Simulation summary

[r2SCAN] Ti4N (space group Cmmm), dilute Cu solute: Cu solution energy E_sol = 1.03 eV, solution enthalpy ΔH_sol of Cu at the solid solubility limit = 1.38 eV, misfit volume of Cu = -4.5 Å3, change in heat of solution ΔH_sol on going from the elemental reference to saturation = 0.35 eV
[r2SCAN] NbMo₅ (space group No. 65), isolated Cu solute atom: Cu solution energy E_sol = 1.27 eV, solution enthalpy ΔH_sol of Cu at the solid solubility limit = 1.27 eV, misfit volume of Cu = -5.3 Å3, change in heat of solution ΔH_sol on going from the elemental reference to saturation = 0.00 eV
[r2SCAN] Ta₂PtBe₂ (space group No. 127), isolated Cu solute atom: Cu solution energy E_sol = 0.19 eV, solution enthalpy ΔH_sol of Cu at the solid solubility limit = 0.29 eV, misfit volume of Cu = -2.4 Å3, change in heat of solution ΔH_sol on going from the elemental reference to saturation = 0.10 eV
[r2SCAN] RuRh₂ (space group No. 38), isolated Cu solute atom: Cu solution energy E_sol = 0.35 eV, solution enthalpy ΔH_sol of Cu at the solid solubility limit = 0.35 eV, misfit volume of Cu = -1.1 Å3, change in heat of solution ΔH_sol on going from the elemental reference to saturation = 0.00 eV
[r2SCAN] L12 Fe₃Ge, isolated Cu solute atom: Cu solution energy E_sol = 0.39 eV, solution enthalpy ΔH_sol of Cu at the solid solubility limit = 0.39 eV, misfit volume of Cu = -5.1 Å3, change in heat of solution ΔH_sol on going from the elemental reference to saturation = 0.00 eV
[r2SCAN] GaZr4N3 (space group P63/mmc), dilute Cu solute: Cu solution energy E_sol = 0.62 eV, solution enthalpy ΔH_sol of Cu at the solid solubility limit = 0.71 eV, misfit volume of Cu = -1.0 Å3, change in heat of solution ΔH_sol on going from the elemental reference to saturation = 0.09 eV
[r2SCAN] Co25Ru4 (space group I-43m), dilute Cu solute: Cu solution energy E_sol = 0.32 eV, solution enthalpy ΔH_sol of Cu at the solid solubility limit = 0.32 eV, misfit volume of Cu = 0.9 Å3, change in heat of solution ΔH_sol on going from the elemental reference to saturation = 0.00 eV
[r2SCAN] ZrMoN (space group No. 129), isolated Cu solute atom: Cu solution energy E_sol = 1.14 eV, solution enthalpy ΔH_sol of Cu at the solid solubility limit = 1.14 eV, misfit volume of Cu = -3.0 Å3, change in heat of solution ΔH_sol on going from the elemental reference to saturation = 0.00 eV
[r2SCAN] A15 Nb₃Pt (space group No. 223), isolated Cu solute atom: Cu solution energy E_sol = 0.37 eV, solution enthalpy ΔH_sol of Cu at the solid solubility limit = 0.37 eV, misfit volume of Cu = -2.5 Å3, change in heat of solution ΔH_sol on going from the elemental reference to saturation = 0.00 eV
[r2SCAN] Nb₂Pt₃ (space group No. 71), isolated Cu solute atom: Cu solution energy E_sol = 0.23 eV, solution enthalpy ΔH_sol of Cu at the solid solubility limit = 0.34 eV, misfit volume of Cu = -2.6 Å3, change in heat of solution ΔH_sol on going from the elemental reference to saturation = 0.11 eV
[r2SCAN] Ti₃InC₂ (space group No. 194), isolated Cu solute atom: Cu solution energy E_sol = 0.45 eV, solution enthalpy ΔH_sol of Cu at the solid solubility limit = 0.49 eV, misfit volume of Cu = -5.4 Å3, change in heat of solution ΔH_sol on going from the elemental reference to saturation = 0.04 eV
[r2SCAN] Hf₃GaC₂ (space group No. 194), isolated Cu solute atom: Cu solution energy E_sol = 0.86 eV, solution enthalpy ΔH_sol of Cu at the solid solubility limit = 0.98 eV, misfit volume of Cu = -1.3 Å3, change in heat of solution ΔH_sol on going from the elemental reference to saturation = 0.12 eV
[r2SCAN] A15 Nb₃Si (space group No. 223), isolated Cu solute atom: Cu solution energy E_sol = 0.15 eV, solution enthalpy ΔH_sol of Cu at the solid solubility limit = 0.18 eV, misfit volume of Cu = 0.9 Å3, change in heat of solution ΔH_sol on going from the elemental reference to saturation = 0.03 eV
[r2SCAN] MnCo₈ (space group No. 139), isolated Cu solute atom: Cu solution energy E_sol = 0.14 eV, solution enthalpy ΔH_sol of Cu at the solid solubility limit = 0.14 eV, misfit volume of Cu = -2.6 Å3, change in heat of solution ΔH_sol on going from the elemental reference to saturation = 0.00 eV
[r2SCAN] Nb5Si3 (space group I4/mcm), dilute Cu solute: Cu solution energy E_sol = -0.50 eV, solution enthalpy ΔH_sol of Cu at the solid solubility limit = -0.47 eV, misfit volume of Cu = 0.0 Å3, change in heat of solution ΔH_sol on going from the elemental reference to saturation = 0.03 eV